TaGa3 [I4/mmm], +2.4% biaxial strain in the (001) plane; GGA-PBEsol; strain normal to the (001) plane: -1.221 %
AlHfCN [R3m]; MACE-MPA-0 (machine-learned potential) (remark: without LO-TO splitting); highest zone-center phonon frequency: 645 cm⁻¹